| crystal | symmetry | case | functional | mean atomic volume [Å³ per atom] |
|---|---|---|---|---|
| CaCuRuSi2 | #119 | - | MACE-MPA-0 (machine-learned potential) | 16.6 |
| BaLuO6I | #149 | +1% biaxial strain in the (0001) plane | r²SCAN | 16.7 |